DFT results

| Formula | System | Functional | Remark | Result |
|---|---|---|---|---|
| CHNH₂ adsorbate on NiAl(100), Al-terminated | - | RPBE//rev-vdW-DF2 | the same calculation in rev-vdW-DF2 missed its lab check | energy of formation from CH₄(g), NH₃(g) and H₂(g) 0.97 eV |
| Al(N(CH3)2) adsorbed on Al-terminated Ni2Al3(10-11) | - | RPBE//rev-vdW-DF2 | the same calculation in rev-vdW-DF2 missed its lab check | formation energy ΔEf with respect to solid aluminum and gaseous CH₄, NH₃ and H₂ 1.85 eV |
| CH₂CH₂OH on the (0001) surface of ruthenium precovered with 4.9 C₂H₅ species per nm² | 1.02 nm² cell | r²SCAN+rVV10//rev-vdW-DF2 | the same calculation in rev-vdW-DF2 missed its lab check on clean surfaces; the layer has a lower arrangement that the search missed; the search may have missed a lower arrangement of the layer | energy of formation from CH₄(g), H₂O(g) and H₂(g) 1.72 eV; coverage-induced change in adsorption energy from the clean surface (positive if weaker) 0.55 eV |
| one added water molecule (whole or as two hydroxyls) in amorphous In-Ga oxide (In:Ga = 1:5) | at a site beside a void where it rests at charge 0 as two hydroxyls, with O bonded to Ga at 1.94 Å, In at 2.18 Å, In at 2.62 Å, and O bonded to Ga at 2.06 Å, In at 2.15 Å, Fermi level at the conduction band minimum, against water vapour | HSE06 (relaxed in HSE06) | a learned potential made the glass; not checked against measurements, and a related check on crystals missed; without dispersion; one site in one model; includes a lasting rearrangement of the glass | ΔEf (charge 0) -0.50 eV |
| OH on F-precovered Rh(111) (11.9 F/nm²) | 1.01 nm² cell | rev-vdW-DF2 | this method missed its lab check on clean surfaces | formation energy (reference species: H₂O(g), H₂(g)) 0.30 eV; coverage-induced change in adsorption energy from the clean surface (positive if weaker) 0.32 eV |
| F_i in a-Ga-Zn-O (Ga:Zn = 1:2) | at a site where it rests at charge -1 as a fluoride ion, with F bonded to Zn at 2.04 Å, Zn at 2.11 Å, Zn at 2.14 Å, Fermi level at the conduction band minimum, against ½F2 | HISS | a learned potential made the glass; not checked against measurements; one site in one model | ΔEf (charge -1) -4.22 eV |
| V_P near the interface of HfO₂ with the In-terminated (001) face of InP | 2.0 Å into the InP from interface 2, the lower cation-terminated (001) face of InP against HfO2, at a site bonded to 4 In, Fermi level at the VBM of InP, against black P | r²SCAN | one site in one model; not checked against measurements | ΔEf, charge state +3 1.60 eV; ΔEf, charge state +2 1.87 eV; ΔEf, charge state +1 1.83 eV; ΔEf, charge state -2 5.06 eV |
| Al(CH3CH(CH2)CH3)Cp adsorbed on Al/Cu-terminated η2-CuAl(001) (axes b < c < a) | - | rev-vdW-DF2 | this method missed its lab check | formation energy, ΔE_form, using solid Al, CH₄ gas and H₂ gas as references 7.30 eV |
| oxygen interstitial (O_i) in the vicinity of the monolayer MoS₂/a-SiO₂ interface | 0.1 Å into the monolayer MoS2 from interface 1, bonded to 1 S at charge 0, bonded to 1 S at charge -2, Fermi level at the VBM of monolayer MoS2, against O2 molecules | HISS | one site in one model; not checked against measurements | ΔEf, charge state 0 -0.58 eV |
| SiH3SiH2 adsorbed on Si-terminated NbSi2(10-12) precovered with 6.5 Br per nm² | 1.53 nm² cell | r²SCAN+rVV10//rev-vdW-DF2 | the same calculation in rev-vdW-DF2 missed its lab check on clean surfaces; the surface itself rearranges; the layer rearranges into a higher form than its reference, and a lower one may exist; an adsorbed state may be short-lived | formation energy (reference species: SiH₄(g), H₂(g)) -0.40 eV |
| N substituting for Si near the interface between SiO₂ and Si(001) | 1.4 Å into the Si from interface 2, at a site bonded to 4 Si, Fermi level at the VBM of Si, against N2 molecules and Si | r²SCAN | one site in one model; not checked against measurements | ΔEf, charge state +1 0.53 eV; ΔEf, charge state 0 0.47 eV; ΔEf, charge state -1 1.19 eV |
| vacancy on the Si site near the interface of the HfO₂/SiO₂ layers on Si(110) | 6.5 Å into the Si from interface 1, the upper (110) face of Si against SiO2, at a site bonded to 4 Si, Fermi level at the VBM of Si, against Si | HSE | one site in one model; not checked against measurements | ΔEf, charge state -2 5.28 eV |